Computed values

When the (001) tetragonal lanthanum vanadium oxide LaVO$_4$ surface (space group I4$_1$/a, no. 88) (5.9 Å thick layer) is calculated with r²SCAN, the γ$_{surf}$ is 0.70 J/m^2. When the (100) tetragonal intermetallic SrRhGa surface (space group P4/nmm, no. 129) (17.4 Å thick layer) is calculated with r²SCAN, the average DOS within approximately ±0.2 eV of the Fermi level is 0.463 states/eV per atom.